rev-vdW-DF2 run on the reaction SiH4* → SiH3* + H* on Si-terminated NbSi2(10-12) precovered with 9.1 Cl per nm², 1.53 nm² cell (remark: this method missed its lab check on clean surfaces' barriers; the surface itself rearranges; an adsorbed state may be short-lived; the layer has a lower arrangement that the search missed; the layer rearranges into a higher form than its reference, and a lower one may exist; the search may have missed a lower arrangement of the layer; may include a further rebuilding of the surface; the barrier may be far too high, as the top wasn't joined to the reactant; no saddle, as the path falls straight to the products) finished: proposed-path barrier height above the adsorbed initial state = 0.43 eV
RPBE//rev-vdW-DF2 run on elementary step O3* → O2* + O* on Rh(211) precovered with 1.7 cyclopentadienyl groups per nm², surface cell area 1.78 nm² (remark: an adsorbed state may be short-lived; it may split as it lands; the search may have missed a lower arrangement of the layer; no saddle was found on the path) finished: proposed-path barrier height above the adsorbed initial state = 0.00 eV
rev-vdW-DF2 run on dissociation of adsorbed CoH(PF3)4 into adsorbed Co(PF3)4 and H on Co/Si-terminated CoSi(100) at a preadsorbed Si coverage of 12.8 nm⁻², surface cell area 1.56 nm² (remark: this method missed its lab check on clean surfaces' barriers; no saddle was found on the path) finished: proposed-path barrier height above the adsorbed initial state = 0.43 eV, height of the proposed path's energy maximum above the individually adsorbed products = 1.40 eV, energy of the highest point on the proposed path relative to the gas-phase reactant = -0.26 eV
rev-vdW-DF2 run on the reaction Si2H6* → 2 SiH3* on Mo(110) precovered with 7.1 F per nm², 1.12 nm² cell (remark: this method missed its lab check on clean surfaces' barriers; the layer rearranges into a higher form than its reference, and a lower one may exist; an adsorbate has partly split; an adsorbed state may be short-lived; it may split as it lands; no saddle, and the path may rise further) finished: proposed-path barrier height above the adsorbed initial state = 0.31 eV
optB88-vdW//rev-vdW-DF2 run on the reaction O3* → O2* + O* on Ru(0001) precovered with 5.9 Cl per nm², 1.02 nm² cell (remark: the same calculation in rev-vdW-DF2 missed its lab check on clean surfaces' barriers; an adsorbed state may be short-lived; it may split as it lands; no saddle, as the path falls straight to the products; the top lies below the separated reactants or products) finished: proposed-path barrier height above the adsorbed initial state = -0.10 eV
r2SCAN+rVV10//rev-vdW-DF2 run on fragmentation of surface-bound SiH3CH3 into CH3 and SiH3 adsorbates on Si-terminated CoSi2(111) after preadsorption of 9.9 × 10¹⁴ Cl atoms/cm², surface cell area 1.12 nm² (remark: the same calculation in rev-vdW-DF2 missed its lab check on clean surfaces' barriers; the surface itself rearranges; the layer has a lower arrangement that the search missed; may include a further rebuilding of the surface; no saddle, and the path may rise further) finished: proposed-path barrier height above the adsorbed initial state = 3.51 eV
rev-vdW-DF2 run on elementary step Al(CH3)I* → Al(CH3)* + I* on D0₂₃-type ZrAl3(110) with Al termination (remark: this method missed its lab check; no saddle was found on the path; the top lies below the separated reactants or products) finished: proposed-path barrier height above the adsorbed initial state = -0.05 eV